DFT results

According to LDA on r²SCAN+rVV10 geometries, a free-standing (101) film of 8 cation layers cut from polar orthorhombic (Pca21) HfO2 (polar axis c, with 5 H2O taken up on each face per 36 Å² cell) (remark: not checked against measurements; some molecules are loosely bound and turn easily; sensitive to the arrangement of H) has a vacuum level at the polarization's positive face minus that at its negative face of -3.89 eV.